Simulation summary

Task: estimate the r2SCAN+D3(BJ) result for As4S4TeSe (space group Imm2) (+3% uniaxial deformation along [100]).
Answer: ΔE vs. the undeformed cell 5.208 meV atom⁻¹ and σ (uniaxial, tension positive) 1.942 GPa

Q: What does r2SCAN give for a sheet of PbO (in-plane εxx = εyy = +1%)?
A: The ΔE vs. the undeformed cell is 1.330 meV atom⁻¹ and the average in-plane stress σ2D (+ tensile, − compressive) is 0.625 N/m.

Task: estimate the EAM (force field) result for FePtPdNi (space group Cmmm) (under biaxial strain of -0.75% in the (001) plane).
Answer: ΔE vs. the undeformed cell 1.164 meV atom⁻¹ and half-trace of the in-plane stress tensor (compression negative) -1.929 GPa

Q: What does MACE-MPA-0 (machine-learned potential) give for Ni2Pt2GeSi3 (space group Pm) (+1.6% uniaxial deformation along [010])?
A: The ΔE vs. the undeformed cell is 0.977 meV atom⁻¹ and the σ (uniaxial, tension positive) is 1.386 GPa.